Calculated properties

formula, method, minimum bond length from adsorbed-species aluminum to surface cobalt [Å], shortest bond from adsorbate Al to surface Al [Å], minimum bond length from adsorbed-species carbon to surface cobalt [Å], longest intra-adsorbate Al-C bond length [Å], maximum C–C bond distance in the adsorbate [Å]
Al(CH2CHCH2)(C2H5) adsorbed on Al/Co-terminated CoAl(110), rev-vdW-DF2, 2.27, 2.80, 2.06, 2.46, 1.54